Computed values

Within r²SCAN+rVV10, monoclinic In5Bi2 (C2/m, #12) is found to have a plasma frequency of 5.93 eV, a rms Fermi velocity of 9.23 ×10⁵ m/s, a resistivity times mean free path of 13.9 ×10⁻¹⁶ Ω m², a lowest plasma frequency of 4.81 eV, a highest plasma frequency of 6.48 eV and a resistivity times mean free path along best axis of 12.0 ×10⁻¹⁶ Ω m².